DFT results

Compound	Symmetry	Case	Method	Remark	Result	experiment
tetragonal ordered In0.75Ga0.25Te	#121	-	r2SCAN+rVV10	-	plasma frequency for light polarized along b 0.49 eV; plasma frequency along the c axis 0.37 eV; max. eigenvalue of the ωp tensor 0.49 eV	-
trigonal KCaBiCl6	#163	-	AMSET without the carriers' screening of phonons (r2SCAN's bands fitted to HSE06's, with spin-orbit coupling)	-	fraction of electron scattering due to polar phonons in the pure crystal at 900 K 65 %; thermoelectric power factor (PF) anisotropy ratio, best/worst axis, with electron doping optimised for the best axis (AMSET, T = 900 K) 37.7; peak n-type thermoelectric power factor S²σ at 900 K along the most favorable axis, from AMSET 0.0 μW/(cm K²); electrical conductivity at an electron concentration of 10¹⁹ cm⁻³ and 900 K (AMSET) 0.00 S/cm; AMSET-calculated mobility at 900 K for an electron concentration of 10¹⁹ cm⁻³ 0.0 cm² V⁻¹ s⁻¹	-
Si2S	Cmcm	(010) surface	r2SCAN+rVV10	-	E_vac − E_VBM 5.31 eV	-
monoclinic Sm2MnTiO6	#14	-	r2SCAN+U, from the elastic constants	-	longitudinal elastic wave velocity of the polycrystalline aggregate 6.36 km/s; vt (polycrystal) 3.36 km/s; elastic Debye temperature 485 K	-
Ba2VO4	P21/c	u: 8.0, double counting: following, bands: r2scan, kelvin: 600, wavelength: 633	r2SCAN+DMFT at 600 K with U = 8 eV and no U on the anions, paramagnetic, from the conductivity under 0.5 eV	as a metal, which may be false	effective plasma frequency ωp from the DMFT optical spectral weight below 0.5 eV 0.36 eV	-
trigonal Bi4SnTe7	#164	-	r2SCAN+rVV10	-	modulus of rigidity 20 GPa; Young's modulus E 49 GPa	-
Ba3Cu3Si2	R-3m	-	PBEsol	-	phonon-limited electrical resistivity at 300 K in the lowest-resistivity direction 57.79 μΩ-cm; maximum-to-minimum directional resistivity ratio 1.21; electron-phonon resistivity at 77 K in the Ziman approximation 14.46 μΩ-cm; temperature coefficient of the phonon-limited resistivity at 300 K 0.344 % per K; τ_Drude(300 K) 7.1 fs; unscreened plasma energy ħω_p calculated with the PBEsol functional 3.24 eV	-
orthorhombic Mg2PtO4	#74	-	r2SCAN+rVV10	-	volume 10.9 Å3/atom	-
YAlO3	Pnma	-	Boltzmann equation in r2SCAN	-	coherence fraction κC/(κP + κC) at 300 K from r2SCAN BTE calculations 5.36 %; lattice thermal conductivity anisotropy κ_max/κ_min at 300 K (r2SCAN) 1.26; κ_lat along the lowest-conductivity axis (T = 300 K, r²SCAN) 9.74 W m⁻¹ K⁻¹; r2SCAN average phonon linewidth-to-frequency ratio at 300 K 1.5 %; isotropic average of the lattice thermal conductivity tensor at 300 K (Boltzmann transport, r2SCAN meta-GGA) 11.29 W m⁻¹ K⁻¹	thermal conductivity = 11 W/(m K) (orthorhombic, single crystal, 300 K, undoped)
triclinic K2GeSe3	#2	(111)-oriented surface	r2SCAN+rVV10	perhaps lowered by a distortion	surface energy σ 0.25 J/m2	-
Mg3In2S6	C2/m	-	DD-r2SCANH with spin-orbit coupling	-	computed band gap 2.72 eV	-
rhombohedral ordered Hf0.8Ti0.2C	#166	-	anisotropic Eliashberg theory in r2SCAN	-	anisotropic Eliashberg Tc (r2SCAN) 0.0 K	-
rhombohedral GeSiO3	#148	-	strained cells' levels (r2SCAN, without spin-orbit coupling)	-	hole deformation potential 4.3 eV	-
TiNiGa	P-62m	-	PBEsol	-	formation energy -0.59 eV/atom	-
cotunnite-type BaI2	-	-	HSE06	with a line 69% as strong at 58 cm⁻¹	frequency of the highest-intensity Raman-active mode at the HSE06 level 94 cm^-1	-
tetragonal Ga2TeSe2	#109	-	r2SCAN+rVV10	-	lattice thermal conductivity along the most conductive direction at 300 K (BTE, r2SCAN) 3.14 W m⁻¹ K⁻¹	-
monoclinic Lu2HgO4	#12	-	HSE06	-	computed band gap 3.55 eV	-
tetragonal CuGaGeS4	#82	-	r2SCAN, of the electrons alone, at long wavelengths	-	birefringence δ 0.090; RI 2.618	-
CuZn2(AsO4)2	P-1	-	Boltzmann equation in r2SCAN+U	-	relative contribution of phonon coherences to the lattice thermal conductivity at 300 K (BTE, r2SCAN+U) 5.00 %; average phonon linewidth-to-frequency ratio at 300 K from the Boltzmann transport equation with r2SCAN+U 2.00 %	-
CaRh2	Fd-3m	-	anisotropic Eliashberg theory in PBEsol	-	superconducting transition temperature from anisotropic Eliashberg theory 15.9 K	superconducting temperature = 6.4 K (C15)
trigonal Ti2SnO6	#162	temperature: 300, mass of: Ti, mass: 5.0	Boltzmann equation in r2SCAN, with Ti's mass set to 5	-	coherence fraction κC/(κP + κC) at 300 K from r2SCAN BTE calculations with one element's mass modified 6.39 %; four-phonon scattering fraction for heat-carrying modes at 300 K from the Boltzmann transport equation with r2SCAN and an altered atomic mass for one element 6.7 %; κ-weighted median phonon MFP at 300 K with mass substitution on one element (Boltzmann transport, r2SCAN meta-GGA) 73.6 nm; κL along a at 300 K (BTE, r2SCAN, one element's mass modified) 11.32 W m⁻¹ K⁻¹; phonon thermal conductivity along the b axis at T = 300 K from r²SCAN Boltzmann transport calculations with the mass of one atomic species modified 11.32 W m⁻¹ K⁻¹; phonon thermal conductivity in the c direction at 300 K from the BTE with r2SCAN force constants and one element assigned a different mass 11.60 W m⁻¹ K⁻¹	-
tetragonal Sc2IrIn	#123	(110)-oriented surface	r²SCAN	-	work function 3.93 eV	-
tetragonal NaS2	#122	-	r²SCAN	-	mass per unit volume 2.13 g/cm3; energy relative to competing phases -11 meV/atom; cohesive energy Ec 3.04 eV/atom	density = 2.08 g/cm³
orthorhombic ordered TlSe0.5S0.5	#69	-	rev-vdW-DF2	-	mass per unit volume 7.83 g/cm3; energy relative to competing phases 30 meV/atom; Fermi-level density of states 0.01 per eV per atom	-
orthorhombic SrNiIn4	#63	-	PBEsol	-	modulus of rigidity 32 GPa; Young's modulus E 81 GPa	-
cubic ordered InAs0.25P0.75	#215	(110)-oriented surface	r²SCAN	-	surface energy σ 0.68 J/m2	-
tetragonal SrRh2As2	#139	-	r²SCAN	-	maximum zone-center phonon frequency without the nonanalytic correction 242 cm^-1; lowest optic-mode frequency ω_opt,min 94 cm^-1; ν(Sr) for oscillation in unison with its own images 90.1 cm^-1	-
Li4Ca3Si2N6	C2/m	(001) surface	r²SCAN	-	surface energy σ 1.16 J/m2	-
Lu2MnSe4	Fd-3m	-	Meep, on r2SCAN with the gap of HSE06	-	WGP extinction ratio at 248 nm 31.5 dB; transmission of the wire grid at 248 nm 45 %	-
tetragonal Sc2Ni3P4	#115	-	r²SCAN	-	mass per unit volume 5.18 g/cm3; energy relative to competing phases 11 meV/atom; cohesive energy Ec 4.99 eV/atom; Fermi-level density of states 0.31 per eV per atom	-
orthorhombic Fe4O5	#63	-	r2SCAN+U with the gap of HSE06, with independent particles	-	k_film(248 nm) 1.02; 248 nm refractive index (RI) of the film 2.20	-
monoclinic ZnAs2	#14	-	r²SCAN	-	bulk modulus B 60 GPa	bulk modulus = 56 GPa